r2SCAN+rVV10 run on single Ru adatom on the Cu(100) surface whose outermost layer is one-quarter Ni (remark: the added element's arrangement is assumed) finished: shortest interatomic distance to Cu at the top of the lowest hopping barrier = 2.34 Å, vertical distance above the clean surface's outermost atom at the saddle of the minimum-barrier hop = 1.78 Å, Bader charge at the saddle point of the lowest-barrier hop = 0.10 e, Hirshfeld spin moment (absolute value) of the diffusing adatom at the top of the lowest hopping barrier = 2.66 Bohr magnetons